* SrCu2Ga3 (P6/mmm): DFT-r2SCAN R at λ = 450 nm 58 %, R at λ = 550 nm 58 %, R at λ = 633 nm 67 %, R at λ = 650 nm 69 %
* Cr2RhPt (I-4m2): DFT-r2SCAN R at λ = 450 nm 58 %, R at λ = 550 nm 64 %, R at λ = 633 nm 65 %, R at λ = 650 nm 65 %
* Ti2CrNi (P4/mmm): DFT-r2SCAN R at λ = 450 nm 52 %, R at λ = 550 nm 48 %, R at λ = 633 nm 50 %, R at λ = 650 nm 51 %
* PdSbTe (P21/c): r2SCAN+rVV10 R at λ = 450 nm 56 %, R at λ = 550 nm 57 %, R at λ = 633 nm 54 %, R at λ = 650 nm 54 %
* Mg3Ru2Ga3 (P-62m): DFT-r2SCAN R at λ = 450 nm 44 %, R at λ = 550 nm 47 %, R at λ = 633 nm 53 %, R at λ = 650 nm 54 %
* MgPdIn2 (Cmcm): DFT-r2SCAN R at λ = 450 nm 67 %, R at λ = 550 nm 65 %, R at λ = 633 nm 64 %, R at λ = 650 nm 64 %
* Y2MgS3 (I4/mmm): DFT-r2SCAN R at λ = 450 nm 30 %, R at λ = 550 nm 42 %, R at λ = 633 nm 48 %, R at λ = 650 nm 51 %
* Zr6Sn2P (P-62m): DFT-r2SCAN R at λ = 450 nm 42 %, R at λ = 550 nm 49 %, R at λ = 633 nm 59 %, R at λ = 650 nm 60 %
* Mg2NiIn8 (P4/mmm): DFT-r2SCAN R at λ = 450 nm 83 %, R at λ = 550 nm 83 %, R at λ = 633 nm 83 %, R at λ = 650 nm 83 %
* Pd2PtZn3 (P4/mmm): DFT-r2SCAN R at λ = 450 nm 49 %, R at λ = 550 nm 56 %, R at λ = 633 nm 60 %, R at λ = 650 nm 61 %
* AgGe5Te6 (C2/m): r2SCAN+rVV10 R at λ = 450 nm 75 %, R at λ = 550 nm 72 %, R at λ = 633 nm 70 %, R at λ = 650 nm 70 %
* Sr3LaAl8 (R3m): DFT-r2SCAN R at λ = 450 nm 56 %, R at λ = 550 nm 58 %, R at λ = 633 nm 61 %, R at λ = 650 nm 62 %